Calculated properties

(110) RuCuAl₃ surface (I4mm), 6.6 Å thick film
functional: MVS
density of states within about 0.2 eV of the Fermi level: 0.349 states/eV per atom

(100) W₂RuNi surface (I4/mmm), 5.7 Å thick film
functional: r2SCAN+rVV10
density of states within about 0.2 eV of the Fermi level: 0.874 states/eV per atom

Ru₂AgCu₃ (Amm2)
functional: HSE06
density of states within about 0.2 eV of the Fermi level: 0.673 states/eV per atom

Sn₃GeSi₂ (Cm)
functional: LDA
density of states within about 0.2 eV of the Fermi level: 0.050 states/eV per atom

MoVTe₄ (Cm)
functional: vdW-DF2
density of states within about 0.2 eV of the Fermi level: 0.464 states/eV per atom

(11-20) TiHf₂NbC₄ surface (R3m), 6.4 Å thick film
functional: r²SCAN
density of states within about 0.2 eV of the Fermi level: 0.401 states/eV per atom

(11-20) IrRhCoNi surface (R3m), 3.9 Å thick film
functional: HSE06
density of states within about 0.2 eV of the Fermi level: 0.349 states/eV per atom
spin polarisation near the Fermi level: 4.74 %
largest spin moment on one atom: 2.286 μB

(0001) VCo₂Ni surface (R-3m), 6.0 Å thick film
functional: r²SCAN
remark: doubtful
density of states within about 0.2 eV of the Fermi level: 0.817 states/eV per atom
spin polarisation near the Fermi level: -73.14 %
largest spin moment on one atom: 1.940 μB

LaZnSi (I41md)
functional: r²SCAN
density of states within about 0.2 eV of the Fermi level: 0.659 states/eV per atom

(0001) MgAg₃ surface (P6₃/mmc), 7.1 Å thick film
functional: r2SCAN+SOC
density of states within about 0.2 eV of the Fermi level: 0.390 states/eV per atom

Fe3Co3Ni (R3m)
functional: r²SCAN
density of states within about 0.2 eV of the Fermi level: 0.806 states/eV per atom
spin polarisation near the Fermi level: -67.63 %
largest spin moment on one atom: 2.889 μB

(010) Co₆Ga₅Ge surface (Cmmm), 6.0 Å thick film
functional: r²SCAN
density of states within about 0.2 eV of the Fermi level: 0.547 states/eV per atom
spin polarisation near the Fermi level: -14.70 %
largest spin moment on one atom: 0.836 μB

(100) YCo₂Ge₂ surface (I4/mmm), 5.8 Å thick film
functional: r2SCAN+rVV10
remark: doubtful
density of states within about 0.2 eV of the Fermi level: 0.808 states/eV per atom

SrAu3 (R-3m)
functional: HISS
density of states within about 0.2 eV of the Fermi level: 0.267 states/eV per atom
mean Fermi velocity: 10.30 10⁵ m/s

(010) Ba₂SrAg surface (Pnma), 16.6 Å thick film
functional: BLYP
density of states within about 0.2 eV of the Fermi level: 0.998 states/eV per atom

(100) Sr₂PbGe₂ surface (Cmmm), 8.1 Å thick film
functional: rev-vdW-DF2
density of states within about 0.2 eV of the Fermi level: 0.715 states/eV per atom